Calculated properties

| crystal | system | functional | qB(reacting W, TS) from Bader charge analysis [e] | qB(reacting C, TS) from Bader charge analysis [e] | qB(reacting H, TS) from Bader charge analysis [e] |
|---|---|---|---|---|---|
| clean (110) surface of tungsten | reaction HfCp(NMe2)3 → C11H22HfN3* + H* (by C-H scission; HfCp(NMe2)3 = (cyclopentadienyl)tris(dimethylamido)hafnium) at a full inhibitor layer of N,N-dimethylaniline (bound by PhNMe2 → C8H10N* + ½ H2; 2.0 per nm²), 1.48 nm² cell | r2SCAN+rVV10 | 0.14 | 0.44 | -0.29 |